Computed values

formula; space group; system; method; remark; ω_max(Γ) [cm^-1]
Mg2V2O7; C2/m; -0.5% biaxial strain in the (100) plane; r²SCAN; without LO-TO splitting; 937
Ta2NbRu; P4/mmm; -; HSE; without LO-TO splitting; 258
Ga₆PAs₅; P4̄m2; -; GGA-PBEsol; without LO-TO splitting; 350
lithium strontium copper oxide (LiSr₂CuO₄); P4/mmm; -; SevenNet-0 (machine-learned potential); without LO-TO splitting; 496